First-principles data

Crystal	Space group	Case	Theory	Remark	E(1+/1−) - E_VBM [eV]	E_CBM - E(1+/1−) [eV]
Ca4P6O19	P-1	Dy-for-Ca substitution, Wyckoff position 2i (0.1, 0.65, 0.33)	r2SCAN with HSE06 band edges	4f levels left out	4.38	3.05